We ran r2SCAN meta-GGA on BiBO3 (Pna2_1) and found that its hole effective mass along the c axis is 0.91 m0, its hole effective mass along [010] is 3.0 m0 and its hole effective mass along the a axis is 3.2 m0.
When the lead tantalum fluoride PbTaF7 (P2_1/m) is calculated with r2SCAN meta-GGA, the effective mass of holes in a direction inclined at 4° to [10−1] is 1.5 m0, the effective mass of holes in a direction inclined at 23° to [101] is 3.8 m0 and the hole effective mass along [010] is 5.8 m0.
We ran r2SCAN meta-GGA on Ca2Mg(BO3)2 (R-3m) and found that its hole eff. mass (ab plane) is 0.88 m0 and its hole effective mass along the c axis is 5.7 m0.
We ran r2SCAN meta-GGA on CsSc(CO3)2 (C2/c) and found that its hole effective mass along [010] is 3.3 m0, its hole effective mass mh* at 3° from [100] is 3.6 m0 and its hole eff. mass (3° from ab-plane normal) is 36 m0.
We ran r2SCAN+U on Mn(PO4)F (P-1) and found that its hole effective mass at 25° from the normal to the ac plane is 2.0 m0, its effective mass of holes in a direction inclined at 8° to [11−1] is 3.8 m0 and its effective hole mass along a direction tilted 19° from the normal to the b–c plane is 13 m0.
When Ag2Te2O5 (Ima2) is calculated with r2SCAN+rVV10, the hole effective mass along [010] is 0.99 m0, the hole effective mass along the a axis is 1.5 m0 and the hole effective mass along the c axis is 1.5 m0.
We ran r2SCAN meta-GGA on the strontium hafnium zirconium oxide Sr4HfZr3O12 (P-1) and found that its hole effective mass mh* at 12° from [100] is 3.7 m0, its hole eff. mass (3° from ab-plane normal) is 4.2 m0 and its hole effective mass at 11° from the normal to the ac plane is 4.9 m0.
We ran r2SCAN+U on the sodium nickel fluoride NaNiF4 (P2_1/c) and found that its hole effective mass along the c axis is 2.5 m0 and its hole effective mass along [010] is 5.0 m0.
When YGaO3 (P63/mmc) is calculated with r2SCAN meta-GGA, the hole eff. mass (ab plane) is 1.6 m0 and the hole effective mass along the c axis is 1.2 m0.
When the actinium beryllium thorium nitride AcBeThN3 (P2_1/m) is calculated with r2SCAN meta-GGA, the hole effective mass perpendicular to the ab plane is 0.65 m0, the hole effective mass along [010] is 0.66 m0 and the hole effective mass along the a axis is 1.7 m0.
We ran r2SCAN meta-GGA on the lanthanum aluminum oxide La4Al2O9 (P2_1/c) and found that its effective mass of holes in a direction inclined at 17° to [10−1] is 8.2 m0, its effective mass of holes in a direction inclined at 4° to [101] is 9.6 m0 and its hole effective mass along [010] is 9.7 m0.
When Rb2PuS3 (C2/m) is calculated with r2SCAN+rVV10, the hole effective mass along [010] is 4.8 m0, the hole effective mass mh* at 2° from [100] is 6.4 m0 and the hole eff. mass (2° from ab-plane normal) is 15 m0.
When Cs3VOF5 (I4mm) is calculated with r2SCAN+U, the hole eff. mass (ab plane) is 43 m0.
When C30H28CuN8O6S2 (P-1) is calculated with r2SCAN+rVV10, the effective mass of holes in the [110] direction is 3.3 m0.
When Na2LiAlH6 (R-3) is calculated with r2SCAN meta-GGA, the hole eff. mass (ab plane) is 0.95 m0 and the hole effective mass along the c axis is 0.91 m0.
When In2NpCl4F2 (C2/m) is calculated with r2SCAN+rVV10, the effective mass of holes in a direction inclined at 26° to [10−1] is 1.3 m0, the hole effective mass along [010] is 2.1 m0 and the effective mass of holes in a direction inclined at 11° to [101] is 3.2 m0.
When the gadolinium tungsten oxide Gd2W2O9 (P2_1/c) is calculated with r2SCAN meta-GGA, the effective mass of holes in a direction inclined at 11° to [10−1] is 1.8 m0 and the effective hole mass along a direction tilted 21° from the normal to the b–c plane is 7.3 m0.
When CdZnSi2As4 (I-4) is calculated with r2SCAN meta-GGA, the hole eff. mass (ab plane) is 0.47 m0 and the hole effective mass along the c axis is 0.35 m0.
We ran r2SCAN+U on the lithium iron scandium oxide Li2FeScO4 (Imma) and found that its hole effective mass along the a axis is 0.61 m0 and its hole effective mass along [010] is 19 m0.
We ran r2SCAN+rVV10 on BaGeSiS4 (P21/m) and found that its hole effective mass along [010] is 0.57 m0, its hole eff. mass (33° from ab-plane normal) is 2.5 m0 and its hole effective mass mh* at 33° from [100] is 28 m0.
When HgPoCl (C2/m) is calculated with r2SCAN+rVV10, the hole effective mass along [010] is 0.070 m0, the effective hole mass along a direction tilted 4° from the normal to the b–c plane is 0.82 m0 and the hole effective mass at 4° from the c axis is 7.0 m0.
When Mg2As2O5 (P-1) is calculated with r2SCAN meta-GGA, the hole effective mass at 9° from the c axis is 2.1 m0, the effective mass of holes in a direction inclined at 21° to [1−10] is 3.9 m0 and the effective mass of holes in a direction inclined at 12° to [110] is 9.9 m0.
When the rubidium calcium selenide Rb2CaSe2 (Ibam) is calculated with r2SCAN+rVV10, the hole effective mass along [010] is 1.1 m0, the hole effective mass along the c axis is 1.3 m0 and the hole effective mass along the a axis is 8.2 m0.
We ran r2SCAN+rVV10 on FrHCl6 (C2/m) and found that its hole effective mass mh* at 5° from [100] is 3.3 m0, its hole eff. mass (5° from ab-plane normal) is 9.5 m0 and its hole effective mass along [010] is 16 m0.
We ran r2SCAN meta-GGA on Ba4InSbO8 (Cmmm) and found that its hole effective mass along the a axis is 1.9 m0, its hole effective mass along the c axis is 2.9 m0 and its hole effective mass along [010] is 4.0 m0.
We ran r2SCAN+rVV10 on Cs3LaDy2Se6 (C2/m) and found that its hole effective mass along the a axis is 0.66 m0, its hole effective mass along [010] is 0.66 m0 and its hole effective mass perpendicular to the ab plane is 4.1 m0.
We ran r2SCAN+rVV10 on the potassium thallium bismuth bromide KTl2BiBr6 (R3) and found that its hole eff. mass (ab plane) is 2.8 m0 and its hole effective mass along the c axis is 11 m0.
When AlCm3S6 (Cmc2_1) is calculated with r2SCAN meta-GGA, the hole effective mass along the c axis is 0.65 m0, the hole effective mass along the a axis is 5.9 m0 and the hole effective mass along [010] is 15 m0.
We ran r2SCAN+rVV10 on C16H10F2N2 (P2_1/c) and found that its hole effective mass mh* at 10° from [100] is 1.7 m0 and its hole eff. mass (10° from ab-plane normal) is 6.6 m0.
We ran r2SCAN+U on VP2O7 (P-1) and found that its hole effective mass along the a axis is 3.3 m0 and its effective mass of holes at 3° to the b-axis is 14 m0.
When K2Si2O5 (Cc) is calculated with r2SCAN meta-GGA, the hole eff. mass (17° from ab-plane normal) is 44 m0.
When C14H12Br4 (P-1) is calculated with r2SCAN+rVV10, the effective hole mass along a direction tilted 22° from the normal to the b–c plane is 0.97 m0, the effective mass of holes at 14° to the b-axis is 3.9 m0 and the hole eff. mass (6° from ab-plane normal) is 6.7 m0.